Computed values

formula	symmetry	theory	remark	result
SnSi2Ge3N8	Pm	PET-OMAD-S+D3(BJ) (machine-learned potential)	-	modulus of rigidity (Hill average) 69.79 GPa; VRH Young's modulus 182.0 GPa; highest Γ-point phonon frequency of the simulation cell 983.6 cm⁻¹; SnSi5N8–SnGe5N8 mixing energy (Pm endmembers as reference) -1.074 meV per atom; ν_VRH 0.304; empirical Vickers hardness estimate 10.54 GPa
CaLa2CrO6	R-3	PBEsol	without LO-TO splitting	top zone-centre optical mode 678 cm⁻¹